DFT results

* tetragonal AlGaBeTe4 (I-4): hybrid DFT (HSE06) formation energy -0.5 eV per atom